Simulation summary

LAK on r2SCAN geometries predicts that an O atom (neighbours Ga at 1.83 Å (which has 4 O), Ga at 1.84 Å (4 O), Zn at 1.94 Å (4 O); 2.25 Å from the defect) at an O vacancy (charge 0; the missing O was bonded to 2 Ga and 1 Zn; nearest metals Ga at 1.4 Å, Ga at 1.7 Å, Zn at 2.3 Å, Ga at 3.1 Å and Ga at 3.1 Å) in amorphous Ga-Zn oxide (Ga:Zn = 2:1) (remark: such values missed their lab check; a learned potential made the glass) has a C_Q(¹⁷O) of 5.24 MHz and an electric field gradient asymmetry parameter of 0.49.
RPBE//rev-vdW-DF2 predicts that the decomposition of surface-bound CHOH to surface-bound COH and hydrogen adatom on Ir(100) has an activation energy from the adsorbed reactant of 0.54 eV.
r2SCAN+rVV10 gives a freestanding (001)-oriented monoclinic Hf0.5Zr0.5O2 (P21/c) thin film with a thickness of 6 cation layers (Hf and Zr in alternate planes, 2×1 cell, bare, doped with 1 N for O and 1 F for O per 53 Å² cell, dopants in the second cation layer at the face with the lower vacuum level before doping) (remark: not checked against measurements) a N solution energy with HF and NH3 as sources and H2O as sink of 1.845 eV per N and a doping-induced change in the vacuum-level step (face with the higher undoped vacuum level minus face with the lower) of 0.39 eV.
transition-state theory on HSE06-D3(BJ)//r2SCAN+rVV10 with a ωB97M-V cluster correction predicts that the reaction O-H* + SiMe2Cl2 → O-SiMe2Cl* + HCl (first ligand exchange) on α-cristobalite SiO2(101) at a hydroxyl coverage of 4.9 nm⁻² (one OH per silanol Si) (lateral cell size 1.63 nm²) (remark: r2SCAN+rVV10 missed its lab check on barriers) has a log10(kf/s⁻¹) at 300 °C starting from the adsorbed pre-reaction complex of 4.2 and a log10(kf/s⁻¹) at 400 °C starting from the adsorbed pre-reaction complex of 5.4.
optB88-vdW//rev-vdW-DF2 predicts that SiHF2* dissociation to SiHF* + F* on the Ti5Si3(0001) surface exposing both Si and Ti (remark: the same calculation in rev-vdW-DF2 missed its lab check; the program warned about an electronic state; the barrier may be too low, as DFT didn't follow the whole path) has an activation energy from the adsorbed reactant of 0.41 eV.
LDA on r2SCAN+rVV10 geometries gives a freestanding (-111)-oriented monoclinic ZrO2 (P21/c) thin film with a thickness of 6 cation layers (each face with 2 H2O taken up, 1 Sr-for-Zr substitution plus 1 O vacancy per 44 Å² cell, dopants at the surface) (remark: the same calculation in r2SCAN+rVV10 missed its lab check; includes a lasting rearrangement of the host) a dopant segregation energy referenced to the mid-film site, negative when segregation is favored of -2.054 eV per Sr.
LAK with a full core hole on r2SCAN geometries gives an O atom (neighbours Zn at 1.89 Å (which has 3 O), Zn at 1.96 Å (4 O), Zn at 2.00 Å (4 O), Zn at 2.10 Å (4 O); 2.46 Å from the defect) at an O vacancy (charge +2; the missing O was bonded to 1 In, 1 Ga and 2 Zn; nearest metals Ga at 1.9 Å, Zn at 2.3 Å, Zn at 2.3 Å, In at 2.8 Å and Zn at 3.4 Å) in amorphous In-Ga-Zn oxide (In:Ga:Zn = 1:3:2) (1 eV broadening, energy scale calibrated to ZnO's measured peak) (remark: such values missed their lab check; a learned potential made the glass) an O K-edge XANES onset energy at σ = 0.25 Mb of 531.87 eV, an absorption-weighted mean photon energy ⟨E⟩ at the O K edge from 528 to 548 eV of 538.54 eV, an O K-edge XANES peak energy (peak 1 of 3) of 533.5 eV, an energy of the 2nd of 3 maxima in the oxygen K-edge X-ray absorption spectrum of 536.2 eV and an E_peak (O K-edge absorption, peak 3 of 3) of 546.8 eV.
RPBE//rev-vdW-DF2 gives CH3CH2CH2* → CH3CHCH2* + H* on the Sc/Si-terminated ScSi(010) surface (lattice constants c < a < b) an activation energy from the adsorbed reactant of 0.80 eV.
harmonic transition-state theory on r2SCAN+rVV10//rev-vdW-DF2 gives the surface reaction Rh(CH2CHCH2)* + O* ⟶ Rh(CH2CHCH)* + OH* on the Rh(100) slab (remark: the same calculation in rev-vdW-DF2 missed its lab check on barriers) a log10 of the site-normalized forward rate constant in s⁻¹ at unit coverages, 200 °C of 3.0, a log10 of the site-normalized forward rate constant in s⁻¹ at unit coverages, 300 °C of 4.6, a log10 of the site-normalized forward rate constant in s⁻¹ at unit coverages, 400 °C of 5.7 and a log10 of the reverse rate coefficient in s⁻¹ per surface site at 300 °C, for unit coverages of the reacting species of 3.9.
LC-ωPBE-D3(BJ)/SMD//B3LYP-D4 gives Si-H bond oxidation by H2O2 in aqueous solution (Si cluster model SiH(SiH3)2-H) (1 M etchant, +2 explicit H2O, multi-step oxidation) (remark: this method missed its lab check) a ΔG of the reactant complex vs. separated reactants (25 °C) of 28.8 kJ/mol, a ΔG of TS1 for Si-O bond formation at 25 °C with respect to the separate reactants of 124.6 kJ/mol, a free energy ΔG of the reaction intermediate referenced to infinitely separated reactants (adduct, 25 °C) of 118.6 kJ/mol, a relative free energy ΔG of transition state 2 (H–O formation with rupture of Si–H and O–O) at 25 °C with the separated reactants taken as zero of 160.9 kJ/mol and a G_rel of the product complex (25 °C, reference: infinitely separated reactants) of -391.4 kJ/mol.
r2SCAN+rVV10 gives polar Pca2₁ ZrO2 with cation-site Gd and anion-site F fractions of 12.5% and 6.25% respectively (fully relaxed, one Zr28Gd4O60F4 SQS, uniform switching through the tetragonal P4_2/nmc structure) (remark: the tetragonal structure is distorted) a mean anion–cation relative displacement of 0.553 angstrom and an effective charge of an anion over its travel of -1.85 e.
rev-vdW-DF2 predicts that the decomposition of surface-bound SiF2I2 to surface-bound SiFI2 and F on Si-terminated ZrSi2(021) (c < a < b) (remark: not checked against measurements) has a ΔrE for separately adsorbed species of -0.94 eV.
r2SCAN+rVV10 gives the reaction AlMe2(OiPr) → AlMe(OiPr)* + Me* (dissociative adsorption) on bare anatase TiO2(101) (1.16 nm² cell) (remark: this method missed its lab check on barriers; a lower path may exist) an E(TS) − E(adsorbed reactants) of 0.81 eV, a TS energy relative to isolated reactants of -1.90 eV and a reverse barrier of 1.04 eV.
HSE06-D3(BJ)//r2SCAN+rVV10 predicts that the etch step (*Ge)2(*GeH)Ge(SH) + H2O(g) → (*Ge)2Ge(OH)(SH) + *GeH2 (H2O breaking the Ge-Ge dimer bond) on Ge(100)-(2×1) with one SH and one H on each dimer, all SH on the same side of the dimer row (Ge site with initial Ge–S 2.26 Å and Ge–Ge 2.45/2.46/2.50 Å, 1.28 nm² cell) (remark: not checked against measurements) has a pre-reaction adsorption energy, negative for a bound state of -0.38 eV and a reaction energy relative to the separated reactants of 0.07 eV.
ωB97X-D3(BJ) gives the gas-phase ligand exchange NbH2Cl3 + AlH3 → NbH3Cl2 + AlH2Cl an entropy of reaction at 298 K and 1 bar of 6.1 J/(mol K) and a zero-point energy correction to the reaction enthalpy of 4.4 kJ/mol.
HISS gives near-interfacial oxygen vacancy in the HfO2/GaAs(110) system (a-HfO2 region, 2.0 Å from interface 1 (top face of GaAs(110) facing HfO2), 3-fold coordinated to Hf) (remark: one site in one model; the glass itself may hold the carrier; the same calculation in HSE06 missed its lab check) a 0/-2 CTL relative to the GaAs VBM of 1.41 eV.